HSE06 on r²SCAN geometries run on amorphous InGaZnO4, O atom (bonded to 1 In and 3 Ga; 2.99 Å from the defect) at an O vacancy (charge +2; the missing O was bonded to 1 In, 2 Ga and 1 Zn; nearest metals Ga at 2.2 Å, Ga at 2.2 Å, In at 2.3 Å, Zn at 2.7 Å and In at 3.3 Å) (remark: such values missed their lab check; a learned potential made the glass) finished: ¹⁷O quadrupolar coupling constant C_Q = 3.09 MHz